Computed values

With r²SCAN+rVV10, we obtain for tetragonal Cu2MgGeSe4 (space group I-42m) a formation energy of -0.57 eV/atom.
With HSE06, we obtain for tetragonal CuBe2InSe4 (space group I-4) a formation energy of -0.74 eV/atom.
Calculations on Na2Ti2O5 (space group Ima2) with r2SCAN yield a formation energy of -2.88 eV/atom. In experiments on Na2Ti2O5 (orthorhombic), the formation enthalpy is -2513.7 kJ/mol, or -2.8948 eV/atom (298 K).
With r2SCAN, we obtain for orthorhombic PdPt2Cu (space group Cmmm) a formation energy of -0.11 eV/atom.
Calculations on Cu2CdSiTe4 (space group I-4) with HSE06 yield a formation energy of -0.29 eV/atom.
With r2SCAN, we obtain for TiMo2Al (space group F-43m) a formation energy of -0.22 eV/atom.
Calculations on GdScS3 (space group Pnma) with r2SCAN yield a formation energy of -2.29 eV/atom.
With r2SCAN, we obtain for Ba2Sr3O(O2)4 (space group I4/mmm) a formation energy of -2.17 eV/atom.
With LDA, we obtain for trigonal V4Pd2C3 (space group P-3m1) a formation energy of -0.51 eV/atom.
With r²SCANh, we obtain for monoclinic KNa2Cu2AgP2 (space group C2/m) a formation energy of -0.44 eV/atom.
With r2SCAN, we obtain for tetragonal CeNbRu2 (space group P4/mmm) a formation energy of -0.31 eV/atom.
Calculations on Ti3O3N2 (space group C2/m) with HSE06 yield a formation energy of -2.51 eV/atom.